Relaxed structures from a DFT study of P on Si's site at the C core of the 90° Shockley partial in SiC (F-43m)

They can include metastable forms and reference structures, such as a clean host or a free molecule. Learned potentials proposed many of the starting structures, and made any amorphous part.

The defect in the dipole's cell (C288PSi287, charge +1), relaxed in r2SCAN:
576
Lattice="15.0888 -15.1411 0.0158 16.9147 15.1411 -0.0209 0 0 12.3218" pbc="T T T"
C 12.055 -10.414 0.01
Si 13.833 -9.783 0.014
C 8.449 -7.879 0.014
C 13.824 -7.883 0.008
Si 15.593 -7.243 0.013
C 15.646 -5.364 0.007
C 20.926 -5.381 0.006
Si 22.702 -4.786 0.022
Si 6.599 -4.693 0.011
Si 12.085 -4.711 0.006
Si 17.436 -4.729 0.007
C 22.752 -2.901 0.024
C 27.844 -2.917 0.007
C 6.524 -2.802 0.006
C 17.539 -2.846 0.001
Si 2.873 -2.196 0.011
Si 14.034 -2.201 0.002
C 2.614 -0.307 0.032
C 14.296 -0.32 0
Si 0.809 0.319 0.004
Si 6.05 0.361 0.017
C 16.279 2.209 -0.003
C 27.268 2.159 0.005
Si 18.081 2.843 -0.006
Si 29.042 2.827 -0.005
Si 12.824 2.897 0
C 18.154 4.733 0
C 23.552 4.684 0.028
C 12.867 4.762 0.005
Si 25.353 5.333 0.004
Si 14.63 5.377 0.003
Si 19.951 5.356 0.005
C 9.338 7.241 -0.003
C 14.636 7.254 0.006
C 19.968 7.254 0.002
Si 11.104 7.851 0.02
Si 16.4 7.887 0
Si 21.756 7.889 0.006
C 11.08 9.714 0.047
C 16.363 9.774 -0.004
C 21.731 9.791 -0.004
Si 12.827 10.354 0.005
Si 18.127 10.409 -0.007
C 18.03 12.299 -0.015
Si 14.47 12.906 -0.017
Si 10.913 0.501 0.138
Si 23.545 2.758 0.065
Si 24.524 -2.324 0.17
C 25.056 -0.5 0.606
Si 8.813 0.505 1.166
C 26.59 -0.494 1.316
C 9.411 -2.731 1.448
C 13.052 -12.935 1.547
C 14.737 -10.406 1.548
C 20.026 -10.364 1.529
Si 16.502 -9.772 1.547
C 11.132 -7.886 1.546
C 16.49 -7.884 1.536
C 21.769 -7.882 1.536
Si 23.544 -7.294 1.549
Si 18.261 -7.247 1.544
C 12.967 -5.352 1.547
C 18.292 -5.369 1.543
C 7.551 -5.295 1.547
Si 20.069 -4.751 1.546
Si 9.365 -4.658 1.508
C 20.15 -2.869 1.54
C 14.88 -2.838 1.547
Si 16.698 -2.202 1.54
Si 11.337 -2.149 1.527
C 22.172 -0.381 1.489
C 16.937 -0.319 1.526
Si 18.763 0.313 1.499
Si 30.172 0.31 1.511
C 3.257 2.234 1.532
C 13.649 2.216 1.54
C 18.962 2.199 1.528
C 8.447 2.319 1.466
Si 15.426 2.849 1.54
Si 20.796 2.806 1.533
Si 4.981 2.905 1.516
Si 10.2 2.946 1.525
C 15.496 4.735 1.542
C 20.848 4.71 1.542
C 26.245 4.668 1.539
C 10.218 4.794 1.539
Si 6.696 5.402 1.507
Si 11.989 5.379 1.545
Si 17.276 5.368 1.541
C 17.291 7.259 1.541
C 22.67 7.254 1.548
Si 13.747 7.872 1.547
Si 19.072 7.891 1.54
C 13.713 9.749 1.549
C 19.041 9.788 1.536
Si 15.462 10.394 1.536
Si 20.82 10.432 1.535
C 15.37 12.281 1.524
Si 17.108 12.929 1.523
C 16.886 14.822 1.518
Si 14.812 -12.299 1.551
Si 11.129 -9.805 1.553
Si 12.925 -7.252 1.553
Si 7.546 -7.229 1.558
C 23.541 -5.446 1.559
Si 25.292 -4.839 1.625
Si 14.77 -4.726 1.551
C 3.824 -2.811 1.555
Si 21.926 -2.271 1.554
Si 26.965 -2.33 1.555
Si 5.609 -2.143 1.568
C 5.334 -0.254 1.613
C 11.757 -0.3 1.589
Si 3.479 0.344 1.563
Si 13.501 0.326 1.558
Si 26.268 2.727 1.552
Si 22.655 5.33 1.567
C 11.987 7.242 1.557
C 25.262 -2.995 1.715
C 24.385 2.109 1.656
Si 23.921 0.233 1.869
C 9.092 -0.277 2.893
Si 8.6 -2.102 3.021
C 29.277 -0.336 3.011
Si 21.342 0.27 3.019
Si 27.4 0.263 2.963
Si 7.577 2.947 3.014
C 7.576 4.802 3.042
C 15.713 -12.925 3.089
Si 17.462 -12.286 3.092
C 12.05 -10.422 3.089
C 17.392 -10.399 3.087
Si 13.831 -9.785 3.087
Si 19.148 -9.76 3.081
C 8.444 -7.882 3.096
C 13.824 -7.888 3.086
C 19.127 -7.887 3.083
Si 15.604 -7.254 3.085
Si 20.894 -7.273 3.08
Si 10.234 -7.229 3.084
C 15.647 -5.367 3.084
C 20.902 -5.416 3.085
C 10.258 -5.301 3.071
Si 22.671 -4.845 3.092
Si 12.078 -4.701 3.087
Si 17.433 -4.732 3.083
Si 6.651 -4.635 3.093
C 22.676 -3.02 3.089
C 27.847 -2.904 3.102
C 12.165 -2.805 3.096
C 17.536 -2.848 3.08
C 6.646 -2.667 3.091
Si 2.866 -2.197 3.089
Si 14.023 -2.189 3.09
Si 19.328 -2.221 3.077
C 2.622 -0.304 3.087
C 14.298 -0.31 3.111
C 19.548 -0.335 3.056
Si 0.821 0.321 3.07
Si 10.865 0.347 3.091
Si 16.106 0.324 3.086
C 11.015 2.236 3.06
C 16.286 2.211 3.078
C 21.66 2.157 3.096
C 27.243 2.164 3.065
C 5.819 2.354 3.068
Si 18.088 2.842 3.073
Si 29.031 2.817 3.06
Si 12.791 2.852 3.076
C 12.847 4.733 3.083
C 18.16 4.735 3.078
C 23.547 4.683 3.128
Si 25.352 5.329 3.086
Si 9.341 5.399 3.073
Si 14.619 5.362 3.082
Si 19.958 5.359 3.082
C 14.629 7.243 3.085
C 9.334 7.252 3.082
C 19.979 7.265 3.08
Si 11.106 7.846 3.102
Si 16.396 7.882 3.081
Si 21.773 7.907 3.085
C 11.089 9.698 3.129
C 16.359 9.77 3.077
C 21.763 9.831 3.075
Si 12.826 10.357 3.094
Si 18.123 10.406 3.074
C 18.025 12.297 3.064
Si 14.464 12.915 3.056
Si 6.012 0.502 3.215
Si 23.533 2.758 3.185
Si 24.357 -2.348 3.267
C 23.844 -0.514 3.732
Si 8.105 0.511 4.249
C 22.305 -0.502 4.405
C 26.733 -0.381 4.548
C 8.437 2.321 4.549
C 13.037 -12.938 4.622
Si 14.806 -12.304 4.627
C 14.733 -10.41 4.629
C 20.025 -10.361 4.632
Si 11.147 -9.782 4.628
Si 16.5 -9.775 4.627
C 11.142 -7.873 4.623
C 16.487 -7.887 4.636
C 21.771 -7.88 4.623
Si 18.258 -7.252 4.623
Si 23.545 -7.284 4.638
Si 7.545 -7.23 4.637
Si 12.931 -7.246 4.62
C 12.972 -5.352 4.622
C 18.287 -5.375 4.624
C 23.543 -5.429 4.645
C 7.55 -5.299 4.633
Si 20.063 -4.764 4.622
Si 9.362 -4.661 4.622
Si 14.773 -4.726 4.619
C 20.136 -2.893 4.621
C 3.807 -2.83 4.623
C 14.887 -2.843 4.624
C 9.403 -2.734 4.619
Si 21.908 -2.328 4.611
Si 26.959 -2.273 4.632
Si 16.7 -2.202 4.62
Si 5.574 -2.144 4.628
C 16.94 -0.32 4.621
Si 3.417 0.336 4.647
Si 13.437 0.338 4.648
Si 18.744 0.316 4.603
Si 30.151 0.307 4.57
C 3.251 2.235 4.623
C 13.637 2.218 4.622
C 18.95 2.205 4.617
Si 15.424 2.846 4.617
Si 20.777 2.821 4.621
Si 26.338 2.806 4.637
Si 4.977 2.91 4.62
Si 10.194 2.901 4.598
C 15.494 4.733 4.621
C 20.841 4.721 4.627
C 26.28 4.712 4.622
C 10.214 4.766 4.608
Si 22.648 5.342 4.649
Si 6.697 5.4 4.594
Si 11.984 5.369 4.626
Si 17.275 5.365 4.619
C 11.986 7.234 4.638
C 17.29 7.255 4.62
C 22.667 7.26 4.631
Si 13.747 7.866 4.627
Si 19.07 7.887 4.62
C 13.715 9.741 4.628
C 19.037 9.781 4.613
Si 15.461 10.395 4.616
Si 20.814 10.422 4.614
C 15.368 12.286 4.602
Si 17.109 12.931 4.602
C 16.888 14.825 4.584
Si 25.301 -4.827 4.684
C 25.277 -2.975 4.74
Si 11.294 -2.152 4.651
C 5.161 -0.28 4.682
C 11.576 -0.27 4.695
C 24.558 2.142 4.741
Si 24.988 0.259 4.954
C 7.825 -0.283 5.96
Si 21.515 0.261 6.048
Si 8.318 -2.136 6.093
C 19.635 -0.338 6.103
C 29.36 -0.339 6.126
Si 27.566 0.262 6.081
C 21.692 2.158 6.138
C 5.873 2.258 6.144
Si 7.588 2.933 6.101
C 7.577 4.79 6.127
Si 9.345 5.386 6.147
C 18.03 12.299 6.146
Si 14.47 12.906 6.143
C 15.708 -12.925 6.17
Si 17.456 -12.285 6.175
C 12.055 -10.414 6.171
C 17.389 -10.385 6.175
Si 13.833 -9.783 6.166
Si 19.148 -9.743 6.165
C 8.449 -7.879 6.18
C 13.824 -7.883 6.166
C 19.123 -7.869 6.17
Si 20.905 -7.253 6.164
Si 10.244 -7.237 6.164
Si 15.593 -7.244 6.16
C 15.646 -5.364 6.165
C 20.926 -5.381 6.167
C 10.273 -5.327 6.151
Si 22.702 -4.786 6.183
Si 6.599 -4.693 6.172
Si 12.085 -4.711 6.157
Si 17.436 -4.729 6.16
C 22.752 -2.901 6.185
C 27.844 -2.917 6.168
C 6.524 -2.802 6.167
C 12.196 -2.824 6.162
C 17.539 -2.846 6.161
Si 2.873 -2.196 6.172
Si 14.034 -2.201 6.164
Si 19.34 -2.218 6.152
C 2.614 -0.307 6.193
C 14.296 -0.32 6.167
Si 0.809 0.319 6.164
Si 16.095 0.322 6.153
Si 6.05 0.361 6.177
C 16.279 2.209 6.16
C 27.268 2.159 6.166
C 11.071 2.345 6.153
Si 18.081 2.843 6.155
Si 23.545 2.758 6.226
Si 29.042 2.827 6.153
Si 12.824 2.897 6.161
C 18.154 4.733 6.162
C 23.552 4.684 6.19
C 12.867 4.762 6.166
Si 25.353 5.333 6.166
Si 14.63 5.377 6.163
Si 19.951 5.356 6.166
C 9.338 7.241 6.157
C 14.636 7.254 6.167
C 19.968 7.254 6.163
Si 11.104 7.85 6.18
Si 16.4 7.887 6.161
Si 21.756 7.889 6.168
C 11.08 9.714 6.208
C 16.363 9.774 6.157
C 21.731 9.791 6.157
Si 12.827 10.354 6.166
Si 18.127 10.409 6.154
Si 24.524 -2.324 6.331
Si 10.913 0.501 6.299
C 25.056 -0.499 6.767
Si 8.813 0.505 7.326
C 26.59 -0.492 7.478
C 9.41 -2.731 7.609
C 8.448 2.319 7.626
C 13.052 -12.934 7.707
Si 14.813 -12.305 7.71
C 14.738 -10.407 7.708
C 20.03 -10.367 7.691
Si 11.133 -9.803 7.711
Si 16.501 -9.787 7.718
C 11.145 -7.884 7.714
C 21.774 -7.883 7.698
Si 23.548 -7.294 7.71
Si 7.546 -7.228 7.72
Si 12.933 -7.242 7.693
Si 18.275 -7.24 7.714
C 12.966 -5.351 7.708
C 18.293 -5.368 7.703
C 23.541 -5.446 7.72
C 7.551 -5.295 7.708
Si 9.365 -4.657 7.668
Si 14.762 -4.735 7.692
Si 20.075 -4.749 7.705
C 14.884 -2.851 7.716
C 20.149 -2.869 7.7
C 3.824 -2.812 7.716
Si 21.927 -2.27 7.714
Si 26.965 -2.329 7.716
Si 16.699 -2.205 7.699
Si 5.609 -2.143 7.729
Si 11.335 -2.149 7.687
C 22.172 -0.381 7.65
C 16.937 -0.322 7.688
Si 3.48 0.341 7.724
Si 13.5 0.327 7.72
Si 18.763 0.311 7.659
Si 30.172 0.309 7.672
C 3.26 2.23 7.694
C 13.648 2.217 7.702
C 18.962 2.198 7.689
Si 26.27 2.728 7.713
Si 15.426 2.849 7.702
Si 20.796 2.805 7.694
Si 4.984 2.902 7.677
Si 10.2 2.946 7.685
C 15.496 4.735 7.703
C 20.848 4.71 7.704
C 26.249 4.67 7.701
C 10.219 4.795 7.699
Si 22.655 5.33 7.728
Si 6.699 5.401 7.668
Si 11.99 5.38 7.705
Si 17.275 5.368 7.702
C 11.988 7.242 7.717
C 17.291 7.259 7.702
C 22.67 7.254 7.71
Si 13.748 7.872 7.708
Si 19.071 7.891 7.701
C 13.713 9.749 7.71
C 19.041 9.788 7.697
Si 15.462 10.394 7.697
Si 20.82 10.432 7.696
C 15.37 12.281 7.685
Si 17.108 12.929 7.684
C 16.886 14.822 7.679
C 16.462 -7.863 7.758
Si 25.293 -4.839 7.786
C 5.335 -0.255 7.774
C 11.756 -0.3 7.75
C 24.386 2.109 7.818
C 25.263 -2.995 7.876
Si 23.921 0.233 8.03
C 9.091 -0.276 9.054
Si 27.402 0.265 9.124
C 15.715 -12.926 9.25
C 12.06 -10.409 9.249
C 17.396 -10.403 9.248
Si 13.846 -9.798 9.248
Si 19.155 -9.765 9.242
C 13.886 -7.864 9.247
C 19.133 -7.889 9.243
P 15.61 -7.256 9.246
Si 20.903 -7.273 9.241
Si 10.238 -7.226 9.245
C 15.642 -5.431 9.245
C 20.903 -5.416 9.246
C 10.258 -5.301 9.232
Si 12.075 -4.699 9.248
Si 17.45 -4.739 9.244
C 17.529 -2.859 9.241
Si 2.866 -2.199 9.25
Si 19.328 -2.224 9.238
Si 8.599 -2.102 9.182
C 2.623 -0.306 9.248
C 19.546 -0.338 9.217
C 29.277 -0.336 9.172
Si 0.822 0.319 9.231
Si 16.105 0.323 9.247
Si 21.342 0.269 9.18
C 11.014 2.237 9.221
C 16.286 2.209 9.239
C 27.247 2.169 9.226
C 5.822 2.352 9.229
Si 18.088 2.841 9.234
Si 29.036 2.819 9.221
Si 7.579 2.946 9.175
Si 12.79 2.853 9.237
C 12.846 4.733 9.244
C 18.16 4.734 9.239
C 7.579 4.801 9.203
Si 25.354 5.33 9.247
Si 9.344 5.399 9.234
Si 14.619 5.362 9.243
Si 19.957 5.359 9.243
C 14.629 7.243 9.246
C 9.337 7.252 9.243
C 19.978 7.265 9.241
Si 16.396 7.882 9.242
Si 21.772 7.907 9.246
C 16.359 9.77 9.238
C 21.763 9.831 9.236
Si 18.123 10.406 9.235
C 18.025 12.296 9.225
Si 14.464 12.915 9.217
Si 17.466 -12.295 9.253
C 8.448 -7.881 9.257
Si 22.673 -4.845 9.253
Si 6.651 -4.635 9.254
C 22.676 -3.019 9.25
C 27.847 -2.903 9.263
C 12.165 -2.806 9.257
C 6.646 -2.667 9.252
Si 14.022 -2.193 9.251
C 14.297 -0.314 9.272
Si 10.863 0.348 9.252
C 21.66 2.157 9.257
Si 23.534 2.759 9.346
C 23.549 4.684 9.289
Si 11.108 7.846 9.263
C 11.09 9.699 9.29
Si 12.827 10.357 9.255
Si 24.358 -2.348 9.428
Si 6.013 0.501 9.376
C 23.844 -0.513 9.893
Si 8.106 0.511 10.411
C 22.305 -0.502 10.566
C 16.46 -7.866 10.735
C 26.733 -0.379 10.708
Si 30.151 0.306 10.731
C 8.437 2.321 10.71
C 16.888 14.825 10.745
C 13.038 -12.937 10.784
Si 14.807 -12.31 10.79
C 14.734 -10.411 10.791
C 20.028 -10.363 10.791
Si 11.152 -9.781 10.792
Si 16.498 -9.79 10.778
C 11.155 -7.871 10.777
C 21.776 -7.881 10.782
Si 23.549 -7.284 10.799
Si 7.545 -7.229 10.797
Si 12.938 -7.237 10.801
Si 18.272 -7.244 10.774
C 12.971 -5.351 10.783
C 18.288 -5.375 10.786
C 23.543 -5.429 10.806
C 7.55 -5.299 10.793
Si 20.068 -4.763 10.785
Si 25.302 -4.827 10.845
Si 9.362 -4.66 10.784
Si 14.766 -4.735 10.8
C 14.89 -2.855 10.777
C 20.135 -2.893 10.782
C 3.806 -2.83 10.784
C 9.402 -2.733 10.78
Si 21.909 -2.327 10.773
Si 26.959 -2.273 10.793
Si 11.293 -2.151 10.812
Si 16.701 -2.205 10.783
Si 5.574 -2.144 10.789
C 5.162 -0.281 10.843
C 16.94 -0.323 10.781
Si 3.418 0.333 10.808
Si 13.436 0.338 10.808
Si 18.744 0.315 10.764
C 3.253 2.23 10.783
C 13.636 2.218 10.781
C 18.95 2.204 10.778
Si 15.423 2.846 10.778
Si 20.777 2.82 10.782
Si 26.34 2.808 10.799
Si 4.98 2.907 10.781
Si 10.194 2.901 10.759
C 15.493 4.733 10.782
C 20.841 4.721 10.788
C 26.284 4.715 10.782
C 10.215 4.766 10.77
Si 22.648 5.342 10.81
Si 6.701 5.399 10.754
Si 11.984 5.369 10.787
Si 17.275 5.365 10.78
C 11.986 7.234 10.799
C 17.29 7.255 10.781
C 22.667 7.261 10.791
Si 13.747 7.866 10.788
Si 19.07 7.886 10.781
C 13.715 9.741 10.789
C 19.037 9.78 10.774
Si 15.462 10.395 10.777
Si 20.814 10.422 10.775
C 15.369 12.286 10.763
Si 17.109 12.93 10.763
C 25.277 -2.974 10.901
C 11.575 -0.27 10.855
C 24.56 2.144 10.902
Si 24.988 0.259 11.115
C 7.825 -0.283 12.122
Si 21.515 0.261 12.21
Si 27.566 0.262 12.243
C 15.708 -12.925 12.332
Si 17.456 -12.285 12.331
C 17.389 -10.385 12.323
Si 19.148 -9.743 12.321
C 19.123 -7.869 12.318
Si 20.905 -7.253 12.32
Si 10.244 -7.237 12.325
C 10.273 -5.327 12.311
C 12.196 -2.824 12.321
Si 19.34 -2.218 12.315
Si 8.318 -2.136 12.254
C 19.635 -0.338 12.264
C 29.36 -0.339 12.287
Si 16.095 0.322 12.313
C 21.692 2.159 12.298
C 5.873 2.258 12.306
C 11.071 2.345 12.314
Si 7.588 2.933 12.263
C 7.577 4.79 12.289
Si 9.345 5.386 12.309
